DFT results

Crystal & Symmetry & Method & Remark & Result \\
\hline
cubic Zr₆Al₂O & Fm3̄m, #225 & r2SCAN & - & compression modulus 124 GPa \\
β-In₀.₂₅Al₀.₇₅GaO₃/β-Ga₀.₅Al₁.₅O₃, pseudomorphic on β-Al₀.₅Ga₁.₅O₃(010) & - & a dielectric-dependent hybrid + SOC & this method failed a lab check: barrier for holes & VBM of β-In0.25Al0.75GaO3 relative to β-Ga0.5Al1.5O3 0.185 eV \\
VN(100)/ML WSi₂N₄ contact & - & r2SCAN+rVV10 & - & unrelaxed interfacial cleavage energy 0.437 J/m^2; interlayer distance 3.22 Å; contact work function 3.79 eV; vacuum level shift on adding the 2D layer -0.248 eV \\
RhSi on InAs(001) & - & r2SCAN & - & interfacial energy 1.37 J/m^2 \\